NaBaScCl6 [P-31c]; HSE06 hybrid DFT; computed least direct gap 5.75 eV; computed band gap with spin-orbit coupling 5.72 eV
C7H9BrClNO4 [P-1]; r2SCAN+rVV10; elastic constant (C45) -1.5 GPa; elastic constant (C46) -0.5 GPa; elastic constant (C56) 1.1 GPa
BaPd4Sn12 [Im-3]; r2SCAN meta-GGA; mean Bader basin volume (Ba) 27.3 Å³; mean Bader basin volume (Pd) 22.0 Å³; mean Bader basin volume (Sn) 26.2 Å³
CaY$_{3}$Au$_{2}$ [Pmc2$_{1}$]; r2SCAN meta-GGA; shear modulus 21.9 GPa; Young's modulus 58.7 GPa; Poisson ratio 0.34; density 7.21 g/cm³; hydrostatic bulk modulus 59.7 GPa; universal anisotropy index 0.44
AgPb$_{2}$IBr$_{4}$ [C2/m]; r2SCAN+rVV10; energy above hull 29 meV/atom; cohesive energy 2.92 eV/atom; density 6.66 g/cm³; formation energy with spin-orbit coupling -0.757 eV/atom
Y2CuAg [P4/mmm]; r2SCAN meta-GGA; permittivity at 633 nm (ε1) -3.5; permittivity at 633 nm (ε2) 6.6
BaN$_{2}$Br$_{2}$ [P$\bar{3}$m1]; r2SCAN+rVV10 shifted to the HSE06 gap; refractive index at long wavelengths 1.65; electronic permittivity 2.72; refractive index at 589 nm 1.68; birefringence at long wavelengths 0.007; birefringence at 589 nm 0.004; Abbe number 34
K2Ge3As3 [Pnnm]; r2SCAN+rVV10; distance to the next valence band 0.00 eV
BaAl$_{2}$Sn$_{2}$ [P4/nmm]; r2SCAN meta-GGA; plasma frequency 5.37 eV; rms Fermi velocity 9.33 ×10⁵ m/s; resistivity times mean free path 17.8 ×10⁻¹⁶ Ω m²; lowest plasma frequency 1.53 eV; highest plasma frequency 6.49 eV; resistivity times mean free path along best axis 12.5 ×10⁻¹⁶ Ω m²
ScHfCo2 [Fm-3m]; r2SCAN meta-GGA; nearest neighbours (Hf–Co) 2.73 Å; nearest neighbours (Sc–Co) 2.73 Å
CaSeO$_{3}$ (calcium selenite) [P2$_{1}$]; r2SCAN meta-GGA; elastic constant (C11) 17.6 GPa; elastic constant (C12) 14.7 GPa; elastic constant (C13) 12.5 GPa; elastic constant (C22) 92.0 GPa; elastic constant (C23) 16.4 GPa; elastic constant (C33) 58.7 GPa
Cu$_{3}$MgFe$_{2}$O$_{8}$ [R$\bar{3}$m]; r2SCAN+U; mean Bader charge (Cu) 1.35 e; mean Bader charge (Mg) 1.75 e; mean Bader charge (Fe) 1.84 e; mean Bader charge (O) -1.19 e